Simulation summary

MACE-MPA-0 (machine-learned potential) gives Ti<sub>2</sub>RuNiP<sub>2</sub> [I-42d] an elastic constant C44 of 40.01 GPa, a Poisson's ratio (Hill average) of 0.403, a longitudinal speed of sound in a polycrystal of 6.176 km/s, a transverse speed of sound in a polycrystal of 2.495 km/s and an elastic Debye temperature of 341.9 K.
PET-OMAD-S (machine-learned potential) predicts that MgZnPt<sub>3</sub>Si [R3m] has an elastic constant C44 of 29.08 GPa, a Poisson's ratio (Hill average) of 0.351, a longitudinal speed of sound in a polycrystal of 4.388 km/s, a transverse speed of sound in a polycrystal of 2.101 km/s and an elastic Debye temperature of 281.9 K.
MACE-MPA-0 (machine-learned potential) gives ordered In<sub>0.25</sub>Al<sub>0.75</sub>P<sub>0.75</sub>As<sub>0.25</sub> [P3m1] an elastic constant C44 of 31.12 GPa, a Poisson's ratio (Hill average) of 0.304, a Vickers hardness (empirical estimate) of 5.571 GPa, a longitudinal speed of sound in a polycrystal of 6.282 km/s, a transverse speed of sound in a polycrystal of 3.337 km/s and an elastic Debye temperature of 391.6 K.
EAM (force field) gives Ta<sub>3</sub>Pd<sub>2</sub> [I4/mmm] an elastic constant C44 of 82.58 GPa and a Poisson's ratio (Hill average) of 0.366.
PET-OMat-S (machine-learned potential) gives Fe<sub>3</sub>B<sub>2</sub> [P4/mbm] an elastic constant C44 of 167.7 GPa, a Poisson's ratio (Hill average) of 0.277, a longitudinal speed of sound in a polycrystal of 7.174 km/s, a transverse speed of sound in a polycrystal of 3.984 km/s and an elastic Debye temperature of 643.3 K.
PET-OMat-S (machine-learned potential) predicts that cobalt(II) antimonate (CoSb<sub>2</sub>O<sub>6</sub>) [P-31m] has an elastic constant C44 of 44.17 GPa, a Poisson's ratio (Hill average) of 0.295, a longitudinal speed of sound in a polycrystal of 5.668 km/s, a transverse speed of sound in a polycrystal of 3.056 km/s and an elastic Debye temperature of 442.3 K.
SevenNet-0 (machine-learned potential) predicts that Y6In2CN [P4/mmm] has an elastic constant C44 of 27.46 GPa, a Poisson's ratio (Hill average) of 0.305, a longitudinal speed of sound in a polycrystal of 4.577 km/s, a transverse speed of sound in a polycrystal of 2.424 km/s and an elastic Debye temperature of 282.0 K.
HSE12+SOC gives MgSr [Pm-3m] an elastic constant C44 of 19.27 GPa, a longitudinal speed of sound in a polycrystal of 3.738 km/s, a transverse speed of sound in a polycrystal of 2.130 km/s and an elastic Debye temperature of 210.6 K.
MACE-MPA-0 (machine-learned potential) predicts that Ni<sub>2</sub>AuSn [P4/mmm] has an elastic constant C44 of 69.50 GPa, a Poisson's ratio (Hill average) of 0.356, a longitudinal speed of sound in a polycrystal of 3.996 km/s, a transverse speed of sound in a polycrystal of 1.890 km/s and an elastic Debye temperature of 257.6 K.
DFT (LDA) predicts that carbon diselenide (CSe<sub>2</sub>) [R-3m] has an elastic constant C44 of 1.94 GPa.
DFT-PBEsol gives NaCuSe [P6<sub>3</sub>/mmc] an elastic constant C44 of 13.81 GPa and a longitudinal speed of sound in a polycrystal of 4.002 km/s.
DFT-PBEsol gives AgCu<sub>2</sub>Sb<sub>4</sub> [R-3m] an elastic constant C44 of 14.66 GPa, a Poisson's ratio (Hill average) of 0.431, a longitudinal speed of sound in a polycrystal of 3.454 km/s, a transverse speed of sound in a polycrystal of 1.204 km/s and an elastic Debye temperature of 145.9 K.
MACE-MPA-0 (machine-learned potential) gives LaTlSe<sub>2</sub> [R-3m] an elastic constant C44 of 17.98 GPa, a Poisson's ratio (Hill average) of 0.274, a longitudinal speed of sound in a polycrystal of 3.062 km/s, a transverse speed of sound in a polycrystal of 1.708 km/s and an elastic Debye temperature of 176.4 K.
DFT-PBEsol gives GaAl3SbAs3 [P3m1] an elastic constant C44 of 28.19 GPa, a Poisson's ratio (Hill average) of 0.274, a Vickers hardness (empirical estimate) of 5.208 GPa, a longitudinal speed of sound in a polycrystal of 5.119 km/s, a transverse speed of sound in a polycrystal of 2.856 km/s and an elastic Debye temperature of 326.4 K.
PET-OMat-S (machine-learned potential) gives Li<sub>8</sub>Zn [I4/mmm] an elastic constant C44 of 12.56 GPa, a Poisson's ratio (Hill average) of 0.282, a longitudinal speed of sound in a polycrystal of 4.813 km/s, a transverse speed of sound in a polycrystal of 2.651 km/s and an elastic Debye temperature of 334.1 K.
DFT-PBEsol predicts that ordered Cd<sub>0.5</sub>Hg<sub>0.5</sub>S<sub>0.25</sub>Te<sub>0.75</sub> [P3m1] has an elastic constant C44 of 11.25 GPa, a Poisson's ratio (Hill average) of 0.366, a longitudinal speed of sound in a polycrystal of 3.002 km/s, a transverse speed of sound in a polycrystal of 1.382 km/s and an elastic Debye temperature of 146.1 K.